First-principles data

r2SCAN run on In5P3As2 (Cm), -1.2% uniaxial strain along [010] finished: energy relative to the unstrained structure = 1.069 meV/atom, uniaxial stress σ (positive in tension) = -1.069 GPa
PET-OMat-S (machine-learned potential) run on LiBiTiSnO6 (No. 146), [11-20] axis strained by +2.25%, remaining dimensions unchanged finished: energy relative to the unstrained structure = 3.258 meV/atom, uniaxial stress σ (positive in tension) = 3.509 GPa
r2SCAN+D3(BJ) run on YRh3C (No. 221), under uniaxial strain of -1.5% in the [111] direction finished: energy relative to the unstrained structure = 2.256 meV/atom, uniaxial stress σ (positive in tension) = -3.392 GPa
PBEsol run on GeSiO2S2 (C2), +0.75% shear strain between [010] and [100] finished: energy relative to the unstrained structure = 0.107 meV/atom, shear stress = 0.244 GPa
PET-MAD-S 1.6+D3(BJ) (machine-learned potential) run on BiSbSTe2 (No. 160), biaxial ε∥ = +1%, (0001) plane finished: energy relative to the unstrained structure = 1.489 meV/atom, average in-plane normal stress (+ tensile, − compressive) = 0.738 GPa
PBE run on ordered AlP0.5As0.5 (No. 6), [010] axis strained by +1.6%, remaining dimensions unchanged finished: energy relative to the unstrained structure = 2.368 meV/atom, uniaxial stress σ (positive in tension) = 2.169 GPa
PBEsol run on CdAl4O7 (No. 15), under uniaxial strain of +1.2% in the [100] direction finished: energy relative to the unstrained structure = 0.564 meV/atom, uniaxial stress σ (positive in tension) = 1.361 GPa
PBEsol run on TaNb2P3 (No. 43), biaxial ε∥ = +1.5%, (001) plane finished: energy relative to the unstrained structure = 8.020 meV/atom, average in-plane normal stress (+ tensile, − compressive) = 5.786 GPa
PBEsol run on zirconium nickel tin half-Heusler, biaxial ε∥ = -2%, (001) plane finished: energy relative to the unstrained structure = 14.29 meV/atom, average in-plane normal stress (+ tensile, − compressive) = -6.284 GPa
AM05 run on InS (indium monosulfide), free-standing 2D crystal, uniaxially strained by -2.4% along a shortest lattice vector finished: energy relative to the unstrained structure = 4.656 meV/atom, uniaxial stress (tension positive) = -1.435 N/m
CHGNet 0.3.0+D3(BJ) (machine-learned potential) run on CdZn5O6 (No. 8), biaxial ε∥ = -3%, (010) plane finished: energy relative to the unstrained structure = 8.973 meV/atom, average in-plane normal stress (+ tensile, − compressive) = -3.596 GPa
SevenNet-0 (machine-learned potential) run on La2Y3LuO9 (No. 8), under biaxial strain of -3% in the (100) plane, other dimensions fixed finished: energy relative to the unstrained structure = 29.31 meV/atom, average in-plane normal stress (+ tensile, − compressive) = -11.27 GPa
PBE run on 4H-silicon carbide, biaxial ε∥ = +1%, (11-20) plane finished: energy relative to the unstrained structure = 3.374 meV/atom, average in-plane normal stress (+ tensile, − compressive) = 5.190 GPa
PET-OMAD-S (machine-learned potential) run on orthorhombic BTO, biaxial ε∥ = +0.5%, (001) plane finished: energy relative to the unstrained structure = 0.651 meV/atom, average in-plane normal stress (+ tensile, − compressive) = 1.616 GPa
MACE-MPA-0 (machine-learned potential) run on Hf4AuCu (C2/m), -2% biaxial strain in the (001) plane finished: energy relative to the unstrained structure = 11.16 meV/atom, average in-plane normal stress (+ tensile, − compressive) = -4.545 GPa
optB88-vdW run on HfSn3S7Se (No. 6), under uniaxial strain of +1% in the [100] direction finished: energy relative to the unstrained structure = 0.628 meV/atom, uniaxial stress σ (positive in tension) = 0.880 GPa
GFN1-xTB (tight binding) run on Ti4CN (No. 119), [100] axis strained by +2%, remaining dimensions unchanged finished: energy relative to the unstrained structure = 4.710 meV/atom, uniaxial stress σ (positive in tension) = 5.507 GPa
MACE-MPA-0 (machine-learned potential) run on Mn2Co3Ni3 (No. 115), under uniaxial strain of +2% in the [001] direction finished: energy relative to the unstrained structure = 2.607 meV/atom, uniaxial stress σ (positive in tension) = 3.742 GPa
SevenNet-0+D3(BJ) (machine-learned potential) run on Be5ZnO6 (No. 8), biaxial ε∥ = +2%, (001) plane finished: energy relative to the unstrained structure = 7.770 meV/atom, average in-plane normal stress (+ tensile, − compressive) = 7.892 GPa
PBE run on PbBiO2Cl (Cmcm), +6.75% shear strain between [010] and [001] finished: energy relative to the unstrained structure = 3.042 meV/atom, shear stress = 0.747 GPa
SevenNet-l3i5+D3(BJ) (machine-learned potential) run on AuTeI (No. 14), biaxial ε∥ = -1.5%, (010) plane (remark: doubtful: it relaxed to a cell whose proportions differ from the given one's by over 8%) finished: energy relative to the unstrained structure = 1.403 meV/atom, average in-plane normal stress (+ tensile, − compressive) = -0.515 GPa
PBE+D3(BJ) run on TiSnSe4 (No. 156), biaxial ε∥ = +2%, (0001) plane finished: energy relative to the unstrained structure = 5.528 meV/atom, average in-plane normal stress (+ tensile, − compressive) = 2.078 GPa
PET-OMat-S (machine-learned potential) run on MnFe2Pd3Ni6 (No. 25), biaxial ε∥ = +2.4%, (001) plane finished: energy relative to the unstrained structure = 8.685 meV/atom, average in-plane normal stress (+ tensile, − compressive) = 4.408 GPa
AM05 run on WO3 (Pm-3m), +1% biaxial strain in the (001) plane finished: energy relative to the unstrained structure = 5.390 meV/atom, average in-plane normal stress (+ tensile, − compressive) = 6.526 GPa